{"compound": "bare Mo(110)", "system": "reaction [C3H4F3S]* + MoO2Cl2 → Cl* + [C3H4F3S]MoO2Cl* at a full inhibitor layer of CF3C2H4SH (bound by CF3C2H4SH → C3H4SF3* + ½ H2; 5.9 per nm²), less one molecule per cell,, 1.54 nm² cell, gas at 10 Pa", "method": "transition-state theory on rev-vdW-DF2//r²SCAN+rVV10", "remark": "not checked against measurements; from a constrained structure, not a true saddle; the reference layer relaxed to a lower form; the separated products may be too high; the top may be a constrained point on the way into the layer; with estimated vibrations", "log10 of the site-normalized net reaction rate in s⁻¹ at 250 °C, with competing channels neglected": -10.8, "log10 of the site-normalized net reaction rate in s⁻¹ at 400 °C, with competing channels neglected": -8.5, "log10 of the site-normalized net reaction rate in s⁻¹ at 550 °C, with competing channels neglected": -7.0}
{"compound": "Ru(0001) (clean surface)", "system": "reaction Hf(NMe2)4 → Hf(NMe2)3* + NMe2* (Hf(NMe2)4 = tetrakis(dimethylamido)hafnium) at a full inhibitor layer of benzenethiol (bound by PhSH → C6H5S* + ½ H2; 1.9 per nm²), 1.57 nm² supercell", "method": "r²SCAN+rVV10", "remark": "an unconfirmed saddle; the inhibitors move aside, over an unknown barrier", "reacting Hf···N separation at the transition state [Å]": 2.81, "reacting N···Ru separation at the transition state [Å]": 2.19}
{"compound": "amorphous HfO2 with 6.7 F per nm²", "system": "reaction HfCl4 → HfCl3* + Cl*, 1.19 nm² cell, gas at 10 Pa", "method": "transition-state theory on optB88-vdW//r²SCAN+rVV10", "remark": "r2SCAN+rVV10 missed its lab check on sticking probabilities; a lower path may exist; an unconfirmed saddle; includes a rearrangement of the surface; one patch of a glass that a learned potential made; the product can fall back, so it assumes a further step that takes 1 s; the saddle may be that of another motion; the slab has a lower form; with estimated vibrations", "log10 of the site-normalized net reaction rate in s⁻¹ at 150 °C, with competing channels neglected": 0.8, "log10 of the site-normalized net reaction rate in s⁻¹ at 250 °C, with competing channels neglected": 0.6, "log10 of the site-normalized net reaction rate in s⁻¹ at 350 °C, with competing channels neglected": -0.7, "log10 of the site-normalized net reaction rate in s⁻¹ at 450 °C, with competing channels neglected": -2.4}
{"compound": "a-Si3N4 surface bearing 4.3 NH2 groups and 4.3 NH groups per nm²", "system": "reaction [C2H3O2]* + MoCp2H2 → H* + [C2H3O2]MoH(C5H5)2 (MoCp2H2 = bis(cyclopentadienyl)dihydridomolybdenum) at a full inhibitor layer of acetic acid (bound by AcOH + NH2* → C2H3O2* + NH3; 4.3 per nm²), A = 1.16 nm², P = 10 Pa", "method": "transition-state theory on rev-vdW-DF2//r²SCAN+rVV10", "remark": "not checked against measurements; its edge-sharing tetrahedra may be unusually reactive; one patch of a glass that a learned potential made; the slab has a lower form; with estimated vibrations", "log10 of the site-normalized net reaction rate in s⁻¹ at 150 °C, with competing channels neglected": -31.3, "log10 of the site-normalized net reaction rate in s⁻¹ at 250 °C, with competing channels neglected": -25.7, "log10 of the site-normalized net reaction rate in s⁻¹ at 350 °C, with competing channels neglected": -21.8}